Calculated properties

Crystal & Symmetry & Functional & Result \\
\hline
AgMo2SbO8 & I-4 & r²SCAN & field gradient Vzz (Ag) -1.64 ×10²¹ V/m²; field gradient's asymmetry (Ag) 0.00; field gradient Vzz (Sb) 0.158 ×10²¹ V/m²; field gradient's asymmetry (Sb) 0.00; quadrupole coupling size (Sb) 2.08 MHz; highest NQR line (Sb) 0.624 MHz \\
Ba$_2$BiScO$_6$ & Fm$\bar{3}$m & r²SCAN & field gradient Vzz (Ba) 0.00 ×10²¹ V/m²; field gradient Vzz (Bi) 0.00 ×10²¹ V/m²; field gradient Vzz (Sc) 0.00 ×10²¹ V/m²; field gradient Vzz (O) 8.87 ×10²¹ V/m²; field gradient's asymmetry (O) 0.00; quadrupole coupling size (O) 5.49 MHz \\
Ca$_3$Cu$_2$Sb$_3$ & Cmcm & r²SCAN & field gradient Vzz (Cu) 1.57 ×10²¹ V/m²; field gradient's asymmetry (Cu) 0.15; quadrupole coupling size (Cu) 8.38 MHz; highest NQR line (Cu) 4.20 MHz \\
Nb$_4$W$_2$Ga$_3$C$_3$ & C2/c & r²SCAN & field gradient Vzz (W) 1.80 ×10²¹ V/m²; field gradient's asymmetry (W) 0.25 \\
K$_2$Fe$_2$O(C$_2$O$_4$)$_2$Cl$_2$·4H$_2$O & Fdd2 & r²SCAN+U+rVV10 & field gradient Vzz (Cl) 6.62 ×10²¹ V/m²; field gradient's asymmetry (Cl) 0.46; quadrupole coupling size (Cl) 13.1 MHz; highest NQR line (Cl) 6.77 MHz \\
LaPd$_4$CuZn$_2$ & R$\bar{3}$m & r²SCAN & field gradient Vzz (La) -13.2 ×10²¹ V/m²; field gradient's asymmetry (La) 0.00; quadrupole coupling size (La) 65.8 MHz; highest NQR line (La) 14.1 MHz; field gradient Vzz (Cu) 0.03 ×10²¹ V/m²; field gradient Vzz (Zn) 3.56 ×10²¹ V/m² \\
Fr$_2$ZnFe(CN)$_6$ & Fm$\bar{3}$m & r²SCAN & field gradient Vzz (Fr) 0.00 ×10²¹ V/m²; field gradient Vzz (Zn) 0.00 ×10²¹ V/m²; field gradient Vzz (Fe) 0.00 ×10²¹ V/m²; field gradient Vzz (C) -6.14 ×10²¹ V/m²; field gradient's asymmetry (C) 0.00; field gradient Vzz (N) -5.52 ×10²¹ V/m² \\
Ag2Au2Zn5 & C2/m & r²SCAN & field gradient Vzz (Ag) 3.24 ×10²¹ V/m²; field gradient's asymmetry (Ag) 0.52 \\
La$_7$As$_5$Te & Cmcm & r²SCAN+rVV10 & field gradient Vzz (Te) 5.69 ×10²¹ V/m²; field gradient's asymmetry (Te) 0.52 \\
Nd$_2$(CO$_3$)$_3$ & I2$_1$3 & r²SCAN & field gradient Vzz (C) 2.96 ×10²¹ V/m²; field gradient's asymmetry (C) 0.09 \\
HfBeB & P$\bar{6}$m2 & r²SCAN & field gradient Vzz (Hf) 2.80 ×10²¹ V/m²; field gradient's asymmetry (Hf) 0.00; quadrupole coupling size (Hf) 228 MHz; highest NQR line (Hf) 48.9 MHz; field gradient Vzz (Be) 0.20 ×10²¹ V/m²; field gradient's asymmetry (Be) 0.00 \\
BaCu$_2$Ga$_2$ & C2/c & r²SCAN & field gradient Vzz (Ba) -3.26 ×10²¹ V/m²; field gradient's asymmetry (Ba) 0.93; quadrupole coupling size (Ba) 18.6 MHz; highest NQR line (Ba) 10.6 MHz; field gradient Vzz (Cu) 5.00 ×10²¹ V/m²; field gradient's asymmetry (Cu) 0.86 \\
Ti2Co3Ir3 & Pmmm & r²SCAN & field gradient Vzz (Ti) 1.19 ×10²¹ V/m²; field gradient's asymmetry (Ti) 0.83; quadrupole coupling size (Ti) 7.10 MHz; highest NQR line (Ti) 1.41 MHz \\
TlGaOSe & Pca21 & r²SCAN+rVV10 & field gradient Vzz (O) -10.0 ×10²¹ V/m²; field gradient's asymmetry (O) 0.12; quadrupole coupling size (O) 6.22 MHz; highest NQR line (O) 1.86 MHz; field gradient Vzz (Se) 23.3 ×10²¹ V/m²; field gradient's asymmetry (Se) 0.22 \\
α-CrF4 & P42/mnm & r²SCAN+U+rVV10 & field gradient Vzz (Cr) -6.37 ×10²¹ V/m²; field gradient's asymmetry (Cr) 0.62; quadrupole coupling size (Cr) 23.1 MHz; highest NQR line (Cr) 12.3 MHz \\
Eu$_2$Cu(SO$_4$)$_2$(TeO$_3$)$_2$ & P$\bar{1}$ & r²SCAN+U & field gradient Vzz (S) -1.62 ×10²¹ V/m²; field gradient's asymmetry (S) 0.93; quadrupole coupling size (S) 2.72 MHz; highest NQR line (S) 1.54 MHz \\
Sr$_2$MnZn$_2$As$_2$O$_2$ & I4/mmm & r²SCAN & field gradient Vzz (As) 1.17 ×10²¹ V/m²; field gradient's asymmetry (As) 0.00; quadrupole coupling size (As) 8.82 MHz; highest NQR line (As) 4.41 MHz; field gradient Vzz (O) 3.74 ×10²¹ V/m²; field gradient's asymmetry (O) 0.67 \\
CdNpTiO$_6$ & P$\bar{3}$1c & r²SCAN+U & field gradient Vzz (Cd) 0.68 ×10²¹ V/m²; field gradient's asymmetry (Cd) 0.00; field gradient Vzz (Ti) 1.83 ×10²¹ V/m²; field gradient's asymmetry (Ti) 0.00; quadrupole coupling size (Ti) 10.9 MHz; highest NQR line (Ti) 2.34 MHz \\
Cr3Se2S2 & C2/m & r²SCAN & field gradient Vzz (Se) 5.12 ×10²¹ V/m²; field gradient's asymmetry (Se) 0.06; field gradient Vzz (S) -2.93 ×10²¹ V/m²; field gradient's asymmetry (S) 0.36; quadrupole coupling size (S) 4.92 MHz; highest NQR line (S) 2.51 MHz \\
GaNb(PO$_4$)$_2$(SO$_4$) & Cc & r²SCAN & field gradient Vzz (Ga) 7.63 ×10²¹ V/m²; field gradient's asymmetry (Ga) 0.05; quadrupole coupling size (Ga) 31.5 MHz; highest NQR line (Ga) 15.8 MHz; field gradient Vzz (Nb) -6.29 ×10²¹ V/m²; field gradient's asymmetry (Nb) 0.69 \\
Y$_5$GeTe$_5$ & C2/m & r²SCAN+rVV10 & field gradient Vzz (Ge) 4.29 ×10²¹ V/m²; field gradient's asymmetry (Ge) 0.14; quadrupole coupling size (Ge) 20.3 MHz; highest NQR line (Ge) 3.39 MHz \\
Y$_3$Cu$_2$Ga$_4$ & C2/m & r²SCAN & field gradient Vzz (Cu) 6.06 ×10²¹ V/m²; field gradient's asymmetry (Cu) 0.13; quadrupole coupling size (Cu) 32.2 MHz; highest NQR line (Cu) 16.2 MHz \\
BaPt$_2$GaGe & I4mm & r²SCAN & field gradient Vzz (Ba) -12.1 ×10²¹ V/m²; field gradient's asymmetry (Ba) 0.00; quadrupole coupling size (Ba) 68.8 MHz; highest NQR line (Ba) 34.4 MHz; field gradient Vzz (Ga) 4.99 ×10²¹ V/m²; field gradient's asymmetry (Ga) 0.00 \\
Na$_2$MnTe$_2$ & Ibam & r²SCAN+rVV10 & field gradient Vzz (Na) -0.32 ×10²¹ V/m²; field gradient's asymmetry (Na) 0.12; quadrupole coupling size (Na) 0.815 MHz; highest NQR line (Na) 0.408 MHz; field gradient Vzz (Mn) 0.77 ×10²¹ V/m²; field gradient's asymmetry (Mn) 0.58 \\